Calculated properties

HgMg2S3 [#186] by PBE -> calculated bandgap 1.11 eV
AuGa2 [#164] by r²SCAN (remark: doubtful) -> mean magnitude of the group velocity on the Fermi surface 11.51 10⁵ m/s
CdZnO2 [#156], +2% equibiaxial strain in (0001) by PBE+D3 -> minimum optical phonon frequency ω_min at the Γ point (imaginary modes negative) 69.09 cm^-1
BiVTe3, two-dimensional crystal, lattice parameters set to BiSbTe3 values by HSE03 (remark: doubtful) -> ionization potential (IP) 5.32 eV
HfSnO4 [#65], +0.8% equibiaxial strain in (100) by AM05 -> harmonic average of the effective mass of holes over crystal directions 1.766 m₀, energy relative to the unstrained structure 2.542 meV per atom, average of the two in-plane principal stresses (tension taken as positive) 3.974 GPa
Cs6CoZnCl10 [#121], under an applied pressure of 3 GPa by PBEsol -> calculated bandgap 1.02 eV
rock-salt ZnS [#225] by LDA -> D(E) averaged from about 0.2 eV below to about 0.2 eV above EF 0.276 states/eV per atom, mean magnitude of the group velocity on the Fermi surface 3.751 10⁵ m/s
BaAl2TiO6 [#155] by r²SCAN (remark: without LO-TO splitting) -> ω_max(Γ) 804 cm^-1
Hg2AsF [R3m], at 2 GPa by PBE -> unit-cell parameter a 4.449 Å, c 17.23 Å, ρ_calc 8.352 g/cm³, mean nearest-neighbour distance 2.524 Å, d_min(As–first shell) 2.563 Å, longest As bond length in the first coordination shell 2.577 Å
C5Si7 [#156], [1-100], [0001] shear strain component = +5.4% by GFN1-xTB (tight binding) -> calculated bandgap 0.00 eV
PtCu6 [#166], -2% equibiaxial strain in (0001) by PBEsol -> D(E) averaged from about 0.2 eV below to about 0.2 eV above EF 0.320 states/eV per atom, energy relative to the unstrained structure 11.59 meV per atom, average of the two in-plane principal stresses (tension taken as positive) -8.019 GPa
ZrTi3O8 [C2/m], at 12 GPa by rigid-ion Morse (force field) -> mean atomic volume 10.5 Å³ per atom
wurtzite LiCl by MACE-MPA-0+D3(BJ) (machine-learned potential) -> K0 26 GPa [lab value: LiCl (NaCl structure, Fm-3m): bulk modulus = 29.7 GPa (298 K, adiabatic)]
Na3LiS4 [#187], -3% uniaxial deformation along [0001], cell otherwise fixed by PBE -> energy relative to the unstrained structure 3.645 meV per atom, uniaxial normal stress (compression negative) -1.641 GPa
Al2NP [#187] by TASK -> CBM effective mass 0.23 m₀
Ti3MoAl8 [#44], uniaxial strain ∥ [100]: -1% by PBEsol -> longest Al bond length in the first coordination shell 2.886 Å, mean lateral strain ε_lat 0.361 %
ZrMnSi [#62], magnetic ordering: ferromagnetic by PBE -> D(E) averaged from about 0.4 eV below to about 0.4 eV above EF 0.737 states/eV per atom, spin polarization near the Fermi level 13.30 %, highest spin moment of any atom 1.644 μ_B
TiSiC2 [P63mc], +1.5% uniaxial strain along [0001] by PBE0 -> calculated Eg (direct) 2.718 eV
SnPt2S6 [#164], +2% equibiaxial strain in (0001) by PBE+D3(BJ) -> calculated bandgap 0.19 eV
SrAl2Se4 [#66] by PBEsol+D3(BJ) (remark: doubtful) -> harmonic average of the effective mass of holes over crystal directions 0.703 m₀
Fe2NbGe2 [#57] by PBE -> highest spin moment of any atom 1.930 μ_B
TaNbMo2P4 [Amm2], +1.5% biaxial strain in the (001) plane by PBEsol -> calculated bandgap 0.00 eV
MgZnO2 [P3m1], -0.75% biaxial strain in the (0001) plane by TPSS -> calculated bandgap 1.93 eV [lab value: Mg0.5Zn0.5O (alloy): band gap = 4.5 eV (film)]
NaThCuS3 [#63] by r²SCAN -> mean atomic volume 22.7 Å³ per atom
Zn4S3Se [#156], under an applied pressure of 3 GPa by PBEsol (remark: without LO-TO splitting) -> ω_max(Γ) 351 cm^-1
L12 MnZn3 [Pm-3m], spins alternating (111) planes by RPBE -> D(E) averaged from about 0.4 eV below to about 0.4 eV above EF 0.678 states/eV per atom, highest spin moment of any atom 2.791 μ_B [lab value: MnZn3 (α): ordered moment = 2.5 μB (for Mn, neutron diffraction)]
ScInGaN3 [#156], -2.4% equibiaxial strain in (10-10) by GW (G₀W₀@LDA) -> calculated bandgap 2.81 eV
TiN, +2% (001) biaxial strain, out-of-plane dimension fixed by LDA -> D(E) averaged from about 0.2 eV below to about 0.2 eV above EF 0.420 states/eV per atom, mean magnitude of the group velocity on the Fermi surface 7.050 10⁵ m/s, energy relative to the unstrained structure 17.12 meV per atom, average of the two in-plane principal stresses (tension taken as positive) 14.74 GPa
CoAl7 [#47] by PBEsol -> mean atomic volume 14.8 Å³ per atom
TaNbAl6 [#12], uniaxial strain ∥ [001]: +0.8% by r²SCAN -> mean atomic volume 15.8 Å³ per atom
Pb2HgH6 [I4/mmm] by AM05 -> D(E) averaged from about 0.2 eV below to about 0.2 eV above EF 0.193 states/eV per atom
Cu2FeSnSe4 [#42] by PBE -> longest Se bond length in the first coordination shell 2.670 Å